Simulation summary

| Formula | Symmetry | Case | Theory | Remark | Result |
|---|---|---|---|---|---|
| GaSb | F4̄3m | in shear on (110) along [1-10], other stresses relaxed | r²SCAN | - | true stress in shear at 1.4% strain 0.34 GPa; true stress in shear at 3.5% strain 0.86 GPa; true stress in shear at 7% strain 1.69 GPa; true stress in shear at 10.5% strain 2.46 GPa; true stress in shear at 14% strain 3.16 GPa; true stress in shear at 17.5% strain 3.74 GPa |
| Co | P63/mmc | under a constant hydrostatic pressure of 8 GPa, in shear on (0001) along [1-100], other stresses relaxed, stress and strain counted from the hydrostatic state | RPBE | - | true stress in shear at 1.4% strain 1.45 GPa; true stress in shear at 3.5% strain 3.53 GPa; true stress in shear at 5.2% strain 5.06 GPa; true stress in shear at 6.1% strain 5.67 GPa; true stress in shear at 7% strain 6.16 GPa; true stress in shear at 8.6% strain 6.52 GPa |
| CuAl2 | I4/mcm | C16 structure, in shear on (110) along [001], other stresses relaxed | r²SCAN | - | true stress in shear at 21% strain 7.17 GPa; true stress in shear at 22.8% strain 7.71 GPa |
| TiSi₂ | Cmcm | C49 structure, axes a < c < b, in shear on (010) along [100], other stresses relaxed | PBEsol | - | true stress in shear at 1.4% strain 1.70 GPa; true stress in shear at 3.5% strain 4.22 GPa; true stress in shear at 7% strain 8.21 GPa; true stress in shear at 10.5% strain 11.7 GPa; true stress in shear at 14% strain 14.5 GPa; true stress in shear at 17.5% strain 16.0 GPa |
| Ta | Im-3m | in shear on (123) along [-1-11], other stresses relaxed | PBEsol | past the first instability in r2SCAN | true stress in shear at 17.5% strain 6.92 GPa; true stress in shear at 21% strain 7.10 GPa; true stress in shear at 22.8% strain 6.91 GPa; true stress in shear at 24.5% strain 6.39 GPa |
| BAs | F4̄3m | under a constant hydrostatic pressure of 8 GPa, in shear on (111) along [11-2], other stresses relaxed, stress and strain counted from the hydrostatic state | PBEsol | - | true stress in shear at 35% strain 17.8 GPa; true stress in shear at 38.5% strain 18.2 GPa; true stress in shear at 42% strain 18.4 GPa; true stress in shear at 45.5% strain 18.6 GPa; true stress in shear at 49% strain 18.4 GPa; true stress in shear at 52.5% strain 18.3 GPa |
| NbC | Fm3̄m | in shear on (110) along [1-10], other stresses relaxed | r²SCAN | - | true stress in shear at 1.4% strain 3.83 GPa; true stress in shear at 3.5% strain 9.42 GPa; true stress in shear at 7% strain 18.0 GPa |
| MgAl₂O₄ | Fd3̄m | spinel structure, in shear on (111) along [1-10], other stresses relaxed | RPBE | past the first instability in r2SCAN | true stress in shear at 43.8% strain 14.5 GPa; true stress in shear at 45.5% strain 14.0 GPa |